We ran RPBE on rescaled PBEsol geometries on a (901) slab of W (space group Im$\bar{3}$m, cubic) (stepped surface with (100) terraces, unreconstructed) (remark: not checked against measurements) and found that its E$_{vac}$ − E$_{F}$ is 3.92 eV. When W (Im-3m) is measured, the work function is 4.53 eV (average, hot cathode).
We ran DFT (PBEsol) on a (335) slab of Pt (space group Fm$\bar{3}$m, cubic) (stepped surface with (111) terraces, unreconstructed) (remark: not checked against measurements) and found that its E$_{vac}$ − E$_{F}$ is 5.72 eV. As measured, Pt (Fm-3m) has a work function of 5.4 eV.